Simulation summary

Formula & Case & Theory & Remark & Vertical transition level relative to the valence band maximum of Si$_{0.25}$Ge$_{0.75}$, q = +1 → 0 [eV] & Relaxation energy after the vertical transition from charge +1 to 0 [eV] & ΔQ between the relaxed geometries of charge states +1 and 0 [amu^½ Å] \\
\hline
Ge dangling bond with two Ge and one Si back-bond near the SiO$_2$/Si$_{0.25}$Ge$_{0.75}$(001) interface, the Si$_{0.25}$Ge$_{0.75}$ relaxed & 0.5 Å from interface 2 on the Si$_{0.25}$Ge$_{0.75}$ side & HSE06 & one site in one model; one charge is only metastable; this method failed its lab check on Si and SiC & -0.11 & 0.30 & 3.5 \\